Simulation summary

amorphous phase of In-Ga-Zn-O with 3:2:1 cation stoichiometry, O atom (neighbours Zn at 1.91 Å (which has 4 O), In at 2.16 Å (5 O), In at 2.24 Å (6 O), In at 2.33 Å (6 O)), undefected host, quenched structure no. 2, broadening width 1 eV, energies corrected to reproduce the experimental peak in ZnO by r2SCAN with a full core hole (remark: not checked against measurements; a learned potential made the glass) -> peak cross-section of the O K-edge absorption (1st of 3 peaks) 1.27 Mb, peak cross-section of the O K-edge absorption (2nd of 3 peaks) 0.85 Mb, peak cross-section of the O K-edge absorption (3rd of 3 peaks) 0.45 Mb
molybdenum monocarbide (#187), Li diffusion via vacancies, replacing molybdenum, with a molybdenum-site vacancy as its partner by RPBE on r2SCAN geometries (remark: the same calculation in r2SCAN missed its lab check) -> activation energy of diffusion at a fixed vacancy concentration 1.97 eV
reaction SiH3CH3* → CH3* + SiH3* on Ni-terminated δ-Ni2Si(100) (axes b < a < c) precovered with 7.6 CH3 per nm², lateral cell area: 1.05 nm² by rev-vdW-DF2 (remark: this method missed its lab check on clean surfaces' barriers; the layer rearranges into a higher form than its reference, and a lower one may exist; the search may have missed a lower arrangement of the layer; only an estimate, as no saddle converged) -> activation barrier from the adsorbed reactant 2.33 eV, reverse activation barrier from the separately adsorbed products 1.02 eV, energy of the transition state relative to the gas-phase reactant 2.09 eV
ruthenium aluminide (#221), Sb diffusion via vacancies, at an Al lattice site with a paired Al vacancy, rich limits bounded by the pure elements or by spontaneously forming vacancies, no competing compounds included by r²SCAN (remark: this method missed its lab check; a structure wasn't relaxed in its final electronic state; the vacancy wasn't relaxed in its final electronic state; diffusion in real samples may be far faster) -> activation energy of diffusion with equilibrium vacancies (Ru-rich) 5.68 eV, activation energy of diffusion with equilibrium vacancies (Al-rich) 7.10 eV
Si substituting for S in free-standing monolayer 1T-ZrS2 by HSE (remark: a shallow level, mostly set by the cell's size; depends on the cell's size; such values missed their lab check) -> transition level above valence band (+2/+1) 1.52 eV, transition level below conduction band (+2/+1) 0.54 eV, transition level relative to the vacuum level (+2/+1) -5.59 eV
rutile tin dioxide, Si incorporated on the Sn sublattice (Si_Sn), total magnetization (μB): 1 for q = +1, 0 for q = 0 by HISS -> mass-weighted displacement ΔQ between the charge states (+1/0) 3.77 amu^½ Å, largest displacement of an atom between the charge states (+1/0) 0.29 Å
Ti substitution for Mo at the (103)[010] symmetric tilt GB in C11b-type MoSi2, one solute per 0.99 nm² of boundary area by RPBE (remark: not checked against measurements) -> Rice-Wang change in the work of separation per solute atom (negative if embrittling) (solute at its most stable site on either fracture surface) -0.51 eV
β-Si3N4(0001) with NH2 and NH coverages of 6.0 and 6.0 nm⁻², band of the Si-N stretch of NH2 bonded to Si (3 modes per cell) at the reacting site before the step N-H* + Hf(OMe)4 → N-Hf(OMe)3* + MeOH, A_cell = 1.5 nm² by r2SCAN+rVV10 (remark: such values missed their lab check in r2SCAN+rVV10) -> harmonic wavenumber (intensity-weighted mean) 835 cm-1, harmonic wavenumber with D in place of H 792 cm-1
HI adsorbed on Ir(111) precovered with 1.9 hfac per nm², 1.61 nm² cell, hfac: hexafluoroacetylacetonate by RPBE//rev-vdW-DF2 (remark: the same calculation in rev-vdW-DF2 missed its lab check on clean surfaces) -> adsorption energy (negative if bound) 0.04 eV
conversion of aqueous [Y(H2PO4)(H2O)7]²⁺ and H2O into [Y(HPO4)(H2O)8]⁺ and H⁺, ligand, in any protonation state: phosphate by ωB97M-V/SMD//B3LYP-D4 with no outer waters and a literature proton hydration energy (remark: this method missed its lab check; the method's mean absolute error on like measurements is 4.1 log units) -> pKa at 25 °C 4.1, standard Gibbs energy of reaction at 25 °C 23.3 kJ/mol
PH3 adsorbed on OH-terminated Si(111), with one OH on each top Si atom, 0.87 intact molecules per nm² by r2SCAN+rVV10 (remark: an idealized termination) -> net Bader charge on the adsorbate 0.05 e, vacuum level shift on adsorption -0.09 eV
C vacancy near the interface of nitrided SiO2 on the polar faces of 4H-SiC, 0.8 Å into the 4H-SiC from interface 2, the C face, (000-1), of 4H-SiC against nitrided SiO2, at a site bonded to 1 O + 3 Si, Fermi level at the VBM of 4H-SiC, against graphite by HISS (remark: one site in one model; the defect moves or rebonds away from this site; not checked against measurements) -> formation energy (charge +2) -1.60 eV
Ge(100)-(2×1), with one Br on each dimer atom, etch step (*Ge)2(*GeBr)GeBr + MeOH(g) → (*Ge)2(*GeBr)Ge(OCH3) + HBr(g) (MeOH replacing Br), 1.28 nm² cell by rev-vdW-DF2//r2SCAN+rVV10 (remark: not checked against measurements) -> adsorption energy before reaction (negative if bound) -0.20 eV, reaction energy (from the separated reactants to the separated products) 0.64 eV, reaction energy (from the separated reactants to the adsorbed products, before desorption) 0.41 eV, desorption energy of the gaseous product 0.23 eV
corundum (alumina), complex formed by F incorporated on the O sublattice and F incorporated on the O sublattice (F_O–F_O), charge +1, spin 1/2, about C2 symmetry, nucleus: O with 4 Al at 1.86 to 1.99 Å, 1.99 Å from the atom with the most spin by r2SCAN on HSE06 geometries (remark: this charge is never the stable one; in a test radical the isotropic part was over 25% off the all-electron value) -> isotropic ¹⁷O hyperfine coupling a -171 MHz, axial ¹⁷O hyperfine coupling b (A∥ = a + 2b) -13.1 MHz
amorphous phase of In-Ga-Zn-O with 2:3:1 cation stoichiometry, O atom (of a hydroxyl; neighbours Zn at 2.02 Å (which has 4 O), In at 2.19 Å (6 O), In at 2.25 Å (6 O); H at 1.017 Å; 1.02 Å from the defect) at interstitial H (charge +1; as a hydroxyl; nearest metals Ga at 2.5 Å, In at 2.6 Å, Zn at 2.7 Å, In at 2.8 Å and Ga at 2.8 Å) by HSE06 ΔSCF on r2SCAN geometries (remark: a learned potential made the glass; without the cell's charged background, about 0.2 eV higher per unit of positive charge) -> core-level O 1s binding-energy shift (relative to its element's mean in the defect-free film) 1.17 eV
Pca2₁ ZrO2 with 12.5% Al on cation sites and compensating vacancies on 3.12% of O sites, dopants filling adjacent cation planes perpendicular to the b axis in turn, stress-free Zr28Al4O62 supercell, uniform polarization switching through the Pbcm phase, oxygen passing through the cation planes by r2SCAN+rVV10 (remark: not checked against measurements; the polar phase is strongly distorted; includes an atom's hop to another site) -> switching barrier 158.7 meV per formula unit, energy of the reversed state relative to the start, with the dopants left in place 16.3 meV per formula unit, spontaneous polarization (half the charge switched along c) 79.4 μC/cm²
zircon-type hafnium silicate, complex formed by P incorporated on the Si sublattice and Al incorporated on the Si sublattice (P_Si–Al_Si), q = -1, S = 1/2, approximately C1 symmetry by HSE (remark: this charge is never the stable one) -> net spin on all the Al atoms 0.00 electrons, net spin on all the Hf atoms 0.04 electrons, net spin on all the O atoms 0.47 electrons, net spin on all the P atoms 0.48 electrons, net spin on all the Si atoms 0.01 electrons
F-terminated amorphous HfO2 (6.7 F nm⁻²), surface Hf atom (bonded to 3 O and 3 F, and to O of the adsorbate; 2.7 Å below the adsorbate-free surface's top heavy atom) beside intact adsorbed H2O, at a coverage of 0.84/nm² by HSE06 ΔSCF on r2SCAN+rVV10 geometries (remark: its lab check passed, but had no case like this; one small patch, and a learned potential made the glass; the surface is metastable, as it has a lower form; its calibration, in a metal, may not carry over; a bond of the surface opens; less sure for a transition metal in a compound) -> core-level Hf 4f7/2 binding energy (from the vacuum level of the adsorbate-free surface, calibrated to one measured line) 22.64 eV
N2H4/wz-ZnO(10-10) (clean), 0.75 intact molecules per nm² by r2SCAN+rVV10 -> net Bader charge on the adsorbate 0.16 e, vacuum level shift on adsorption -1.05 eV
otherwise bare GaN(10-10) surface with one Sc in the nearest same-type top site not bonded to the site, reaction H* + H* → H2(g) (recombinative desorption) at two bonded surface atoms (Ga-H and N-H), lateral cell area of 1.32 nm² by r2SCAN+rVV10 -> zero-point correction to the activation barrier -0.18 eV, zero-point correction to the reaction energy (to the separated products) -0.23 eV
wurtzite beryllium oxide, interstitial F diffusion, path: the lowest for long-range travel, charge +1 by r²SCAN (remark: a rival form or path lies close; it may have changed its form; not checked against measurements) -> migration barrier at -2% biaxial strain in the (001) plane 2.122 eV
isolated Nb adatom on Ta(110) by r2SCAN+rVV10 (remark: functionals disagree on its spin) -> distance to the nearest Ta atom (at its lowest site) 2.58 Å, height above the clean surface's outermost atom (at its lowest site) 1.87 Å, Bader charge (at its lowest site) -0.07 e, magnitude of its Hirshfeld spin moment (at its lowest site) 1.18 μB
excess fluorine atom in a-Ru70Ta30, in the deepest energy well of each simulation box, averaged over boxes by r²SCAN (remark: a most stable site has a host atom moved to another place, and a lower one may have been missed; a learned potential made the glass) -> distance from F to the nearest host atom 2.15 Å, coordination number of F 4.3
In on Hf's site near the interface of amorphous HfO2 on amorphous InGaZnO4, 5.7 Å into the amorphous HfO2 from interface 1, at a site bonded to 7 O by HISS (remark: one site in one model; a metastable level in HSE06; involves a charge at which the stack's own anions bond to each other; not converged with the cell's size; the same calculation in HSE06 missed its lab check) -> transition level above valence band of amorphous InGaZnO4 (+1/0) 3.01 eV
a single Au adatom on monolayer WSe2 under 1.5% of biaxial tension by HSE06+D3(BJ)//r2SCAN+rVV10 (remark: the same calculation in r2SCAN+rVV10 missed its lab check on metal adatoms) -> adsorption energy from the free atom (negative if bound) -0.937 eV
clean GaAs(001)-β2(2×4), neutral N atom on As's site, lateral cell area of 2.55 nm² by rev-vdW-DF2//r2SCAN+rVV10 (remark: r2SCAN+rVV10 missed its lab check) -> segregation energy from the seventh atomic layer to the top atomic layer (negative if favourable) 0.24 eV, segregation energy from the seventh atomic layer to the third atomic layer (a fourfold site) (negative if favourable) -0.42 eV, segregation energy from the seventh atomic layer to the third atomic layer (a threefold site next to one anion) (negative if favourable) 0.33 eV, segregation energy from the seventh atomic layer to the fifth atomic layer (negative if favourable) -0.23 eV
product complex of the gas-phase protolysis Rh(EtCp)(chd) + CH3OH → Rh(CH3O)(chd) + EtCpH, singlet; EtCpH: 1-ethylcyclopentadiene, chd: 1,3-cyclohexadiene by ωB97X-D3(BJ) -> H-C distance (bond that the reaction forms) 1.10 Å, H-C Mayer bond order (bond that the reaction forms) 0.92
Ga dangling bond with two Sb and one O back-bond near the Al2O3/Ga-terminated GaSb(001) interface, 0.2 Å into the GaSb from interface 1, the upper cation-terminated (001) face of GaSb against Al2O3, total charge +1, reaction: Ga-H + H on an anion → bare Ga + H2 by HSE06 + transition-state theory with a kT/h prefactor (remark: one path at one site in one model; not checked against measurements) -> log10 of the zero-point-corrected reverse rate per second (at 125 °C) 10.4, log10 of the zero-point-corrected reverse rate per second (at 400 °C) 11.6
near-interface V_Ga at HfO2/GaAs(110), GaAs side of interface 2, 3.3 Å in, lower GaAs (110) face against HfO2, 4 As first neighbours by HSE (remark: one site in one model; a metastable level; the defect moves or rebonds away from this site; this method missed its lab check) -> transition level above valence band of GaAs (+1/0) 0.84 eV, transition level below conduction band of GaAs (+1/0) 0.41 eV, transition level above valence band of amorphous HfO2 (+1/0) 3.98 eV, transition level below conduction band of amorphous HfO2 (+1/0) 1.57 eV
monoclinic ZrO2 (P21/c), Ni on Zr's site, charge +2, spin 1, about C1 symmetry, nucleus: Ni with 6 O at 1.84 to 2.00 Å, part of the defect, 1.92 Å from the atom with the most spin by r2SCAN on HSE06 geometries (remark: transition-metal guests' couplings missed their lab check; a lower, rearranged state exists; the orbital term is left out, and may be large) -> axial ⁶¹Ni hyperfine coupling b (A∥ = a + 2b) 1.36 MHz
amorphous In-Ga-Zn oxide (In:Ga:Zn = 1:2:1), O atom (bonded to 1 In and 2 Ga; 2.84 Å from the defect) at an O vacancy holding one H (charge +1; as H on metal; the missing O was bonded to 2 Ga and 1 Zn; nearest metals Ga at 1.7 Å, Zn at 2.2 Å, Ga at 2.9 Å, Ga at 3.0 Å and Zn at 3.3 Å) by r²SCAN (remark: not checked against measurements; a learned potential made the glass; includes a lasting rearrangement of the glass; without the cell's charged background, about 0.2 eV higher per unit of positive charge; with the core hole its sign may differ) -> initial-state O 1s binding-energy shift (relative to its element's mean in the defect-free film) 0.06 eV, initial-state O 1s binding-energy shift (relative to the same atom without the defect) 0.07 eV
amorphous In-Ga oxide (In:Ga = 1:5), O atom (bonded to 3 Ga at 1.83 to 1.94 Å), defect-free, quenched sample 6 by r2SCAN with semicore states (remark: such values missed their lab check; a learned potential made the glass) -> quadrupole coupling C_Q of ¹⁷O 5.65 MHz